First-principles data

r2SCAN on r2SCAN+rVV10 geometries gives a Mo atom (bonded to 6 F, and to O of the surface) of intact adsorbed MoF6 on fluorinated monoclinic HfO2(001), with 7.6 bridging F per nm² (coverage 0.95 per nm²) (remark: one of several forms of this termination; the surface is metastable, as it has a lower form; partly dissociated, with a bond stretched by over 18%; at best metastable, as a reacted form is lower) a Bader effective charge of molybdenum in the ground state of 3.11 e.
r²SCAN gives interstitial Mo in amorphous Zn2SiO4 (charge: 0, configurational average over supercells) (remark: a learned potential made the glass; charge or spin leaves the guest in some cells) a Bader charge on the molybdenum (Mo) atom before migration of 1.67 e, a net magnetic moment (spin) before the hop of 4 μB, a Mo nearest-neighbor distance before migration of 2.06 Å and a deformation energy of the glass, initial site of the hop of 7.23 eV.
r2SCAN on r2SCAN+rVV10 geometries gives a Mo atom (in Cl2MoO; bonded to O and 2 Cl, and to 3 Si and 2 Co of the surface) of reacted MoOCl4 (split into Cl2MoO (on Co and Si), Cl (on Si) and Cl (on Co and Si)) on bare CoSi2(111), ending in a Si-Co-Si trilayer (coverage 0.91 per nm²) (remark: other products may be lower) a Bader effective charge of molybdenum in the ground state of 1.14 e, a Mo Bader charge (core-hole state, incl. hole charge) of 0.66 e and a ΔN_Bader of the adsorbate (core-hole state minus ground state, overestimates charge transfer) of 1.36.
r2SCAN on r2SCAN+rVV10 geometries predicts that a surface Mo atom (bonded to H and 10 Mo, and to C of the adsorbate; 0.1 Å above the adsorbate-free surface's top heavy atom; one of 2 alike) beside reacted SiH2(NEt2)2 (split into C8H21N2Si (on Mo) and H (on Mo)) on uncovered (110) face of molybdenum (0.65 nm⁻² coverage) (remark: other products may be lower) has a Bader effective charge of molybdenum in the ground state of 0.29 e and a Mo Bader charge (core-hole state, incl. hole charge) of -0.16 e.